We ran LAK on Hf2MoRu in P4/mmm (remark: doubtful: it includes the strain energy of another functional's geometry) and found that its enthalpy of formation is -0.39 eV atom⁻¹.
When trigonal Mn₃MoGe₂C₂ in P3m1 is calculated with r2SCAN, the enthalpy of formation is -0.07 eV atom⁻¹.
We ran MACE-MPA-0 (machine-learned potential) on monoclinic LuH₂O₂Cl in P2₁/m and found that its enthalpy of formation is -2.26 eV atom⁻¹.
When tetragonal Zr₂HfTi in P4/mmm is calculated with mBEEF, the enthalpy of formation is 0.08 eV atom⁻¹.
When tetragonal GaPtBa in P4/nmm is calculated with PBEsol, the enthalpy of formation is -0.68 eV atom⁻¹.
When monoclinic Zn₃Cd₂MgSe₆ in Cm is calculated with MACE-MPA-0+D3(BJ) (machine-learned potential), the enthalpy of formation is -0.72 eV atom⁻¹.
We ran PBEsol on Y4Pb7Ge in Cm and found that its enthalpy of formation is -0.45 eV atom⁻¹.
We ran HSE06 on trigonal Zn₂AgSrSi₂ in P3̄m1 and found that its enthalpy of formation is -0.10 eV atom⁻¹.
When orthorhombic Nb₂WHfC₄ in Pmmm is calculated with r2SCAN, the enthalpy of formation is -0.60 eV atom⁻¹.
When cubic Fe₇Co in Fm3̄m is calculated with HSE06 (remark: doubtful), the enthalpy of formation is 0.04 eV atom⁻¹.
When Hf2Zr4Ga3N3 in P1 is calculated with PBEsol, the enthalpy of formation is -1.24 eV atom⁻¹.
When orthorhombic AgCuMg₂Ba₂ in Imma is calculated with HSE06, the enthalpy of formation is -0.11 eV atom⁻¹.
When orthorhombic Zr₂Br₅Cl in Amm2 is calculated with r2SCAN+D3(BJ), the enthalpy of formation is -1.85 eV atom⁻¹.
When rhombohedral MgEu₃Se₂Te₂ in R3m is calculated with r2SCAN, the enthalpy of formation is -1.88 eV atom⁻¹.
We ran PET-OMAD-S (machine-learned potential) on HfTi3S8 in R-3m and found that its enthalpy of formation is -1.40 eV atom⁻¹.
When MoPt2Ag in P4/mmm is calculated with RPA@r2SCAN (remark: doubtful: it includes the strain energy of another functional's geometry), the enthalpy of formation is -0.23 eV atom⁻¹.